Crystal	Space group	Theory	Result
tetragonal germanium oxide	No. 87	r2SCAN with spin–orbit coupling	SOC-induced valence-band spin splitting 0.00 meV; α (VB spin splitting) 0.00 eV Å; conduction band spin-splitting energy 0.00 meV; coefficient α of the linear-in-k spin splitting in the conduction band 0.00 eV Å
NaBrO3	P213	r2SCAN with spin–orbit coupling	SOC-induced valence-band spin splitting 4 meV; conduction band spin-splitting energy 42 meV
Ge(PO4)(OH)	P21/c	r2SCAN with spin–orbit coupling	SOC-induced valence-band spin splitting 0.00 meV; α (VB spin splitting) 0.00 eV Å; conduction band spin-splitting energy 0.00 meV; coefficient α of the linear-in-k spin splitting in the conduction band 0.00 eV Å
orthorhombic Sb₅O₆(PO₄)	No. 19	r2SCAN with spin–orbit coupling	SOC-induced valence-band spin splitting 9 meV; α (VB spin splitting) 0.08 eV Å; conduction band spin-splitting energy 83 meV; coefficient α of the linear-in-k spin splitting in the conduction band 0.57 eV Å
rhombohedral Li₂GeWO₆	No. 146	r2SCAN with spin–orbit coupling	SOC-induced valence-band spin splitting 22 meV; conduction band spin-splitting energy 9 meV; coefficient α of the linear-in-k spin splitting in the conduction band 0.19 eV Å
C2H6ClN3OS	P21/c	r2SCAN with spin–orbit coupling	SOC-induced valence-band spin splitting 0.00 meV; α (VB spin splitting) 0.00 eV Å; conduction band spin-splitting energy 0.00 meV; coefficient α of the linear-in-k spin splitting in the conduction band 0.00 eV Å
cubic Mg₆TiO₈	No. 225	r2SCAN with spin–orbit coupling	SOC-induced valence-band spin splitting 0.00 meV; α (VB spin splitting) 0.00 eV Å; conduction band spin-splitting energy 0.00 meV; coefficient α of the linear-in-k spin splitting in the conduction band 0.00 eV Å
rhombohedral NaBi₂ScO₆	No. 146	r2SCAN with spin–orbit coupling	SOC-induced valence-band spin splitting 5 meV; conduction band spin-splitting energy 0.00 meV
rhombohedral Fr₃(B₁₂H₁₂)Br	No. 166	r2SCAN with spin–orbit coupling	SOC-induced valence-band spin splitting 0.00 meV; α (VB spin splitting) 0.00 eV Å; conduction band spin-splitting energy 0.00 meV; coefficient α of the linear-in-k spin splitting in the conduction band 0.00 eV Å
rhombohedral Na₂LiLaCl₆	No. 146	r2SCAN with spin–orbit coupling	SOC-induced valence-band spin splitting 0.00 meV; conduction band spin-splitting energy 6 meV
FrCl5	C2/m	r2SCAN with spin–orbit coupling	SOC-induced valence-band spin splitting 0.00 meV; α (VB spin splitting) 0.00 eV Å; conduction band spin-splitting energy 0.00 meV; coefficient α of the linear-in-k spin splitting in the conduction band 0.00 eV Å
trigonal Li₂RaMg(PO₄)₂	No. 147	r2SCAN with spin–orbit coupling	SOC-induced valence-band spin splitting 0.00 meV; α (VB spin splitting) 0.00 eV Å; conduction band spin-splitting energy 0.00 meV; coefficient α of the linear-in-k spin splitting in the conduction band 0.00 eV Å